Task: estimate the HSE result for the (110) surface of Au3TiMg2 [P4/mmm, no. 123] (4.5 Å film).
Answer: density of states within about 0.2 eV of the Fermi energy 0.351 states/eV per atom, spin polarization near the Fermi level -6.76 % and largest atomic spin magnetic moment 1.522 Bohr magnetons

Task: estimate the r2SCAN+rVV10 result for SnIrS4 [P2/m, no. 10].
Answer: density of states within about 0.2 eV of the Fermi energy 0.440 states/eV per atom

Task: estimate the GGA-PBEsol result for the (010) surface of U2SbAsSe2 [P21/m, no. 11] (6.0 Å film).
Answer: density of states within about 0.2 eV of the Fermi energy 2.124 states/eV per atom, spin polarization near the Fermi level 98.08 % and largest atomic spin magnetic moment 2.157 Bohr magnetons

Task: estimate the HSE result for the (110) surface of LiMoOsAl [F-43m] (10.6 Å film).
Answer: density of states within about 0.2 eV of the Fermi energy 0.420 states/eV per atom

Q: What does HSE give for a (100) film of AgNiO2 (about 10 Å thick (on the ordered crystal's own axes), with Se for the outermost O)?
A: The density of states within about 0.2 eV of the Fermi energy is 0.071 states/eV per atom and the spin polarization near the Fermi level is 51.09 %.

Task: estimate the optPBE-vdW result for NiPdCa3 [P21/m, no. 11].
Answer: density of states within about 0.2 eV of the Fermi energy 0.518 states/eV per atom

Q: What does vdW-DF-C09 give for the (001) surface of SnHf2 [I4/mmm, no. 139] (9.6 Å film)?
A: The density of states within about 0.2 eV of the Fermi energy is 1.443 states/eV per atom.

Q: What does r²SCAN give for the (001) surface of VNbSi [Pnma, no. 62] (3.9 Å film)?
A: The density of states within about 0.2 eV of the Fermi energy is 0.799 states/eV per atom.

Task: estimate the r2SCAN+rVV10 result for CuFe2Zr3 [P4/mmm, no. 123].
Answer: density of states within about 0.2 eV of the Fermi energy 0.546 states/eV per atom

Task: estimate the mTASK result for the (100) surface of Bi2CuU [P4/nmm, no. 129] (4.5 Å film) (remark: not the ground state).
Answer: density of states within about 0.2 eV of the Fermi energy 0.251 states/eV per atom, spin polarization near the Fermi level 75.40 % and largest atomic spin magnetic moment 2.830 Bohr magnetons

Q: What does GGA-PBEsol give for NiRh4Ir4 [I4/mmm, no. 139]?
A: The density of states within about 0.2 eV of the Fermi energy is 1.219 states/eV per atom, the modulus of rigidity (Hill average) is 183.9 GPa, the E_VRH is 465.1 GPa, the single-crystal elastic constant C11 is 601.1 GPa, the single-crystal elastic constant C12 is 162.0 GPa and the single-crystal elastic constant C13 is 233.2 GPa.

Q: What does HSE give for the (110) surface of Al3PtTaTi [Amm2, no. 38] (8.2 Å film)?
A: The density of states within about 0.2 eV of the Fermi energy is 0.420 states/eV per atom.

Task: estimate the HISS result for a (110) film of La2Sc (about 10 Å thick, with Y for the outermost La).
Answer: density of states within about 0.2 eV of the Fermi energy 1.288 states/eV per atom

Q: What does HSE12s give for Al8Ru [I4/mmm, no. 139]?
A: The density of states within about 0.2 eV of the Fermi energy is 0.377 states/eV per atom.

Task: estimate the PBEsol+D3 result for the (110) surface of Ga-III [I4/mmm, no. 139] (14.0 Å film) (remark: doubtful).
Answer: density of states within about 0.2 eV of the Fermi energy 0.438 states/eV per atom

Task: estimate the GGA-PBEsol result for the (10-10) surface of Zn2Ni6Ge [P-62m, no. 189] (5.9 Å film).
Answer: density of states within about 0.2 eV of the Fermi energy 0.985 states/eV per atom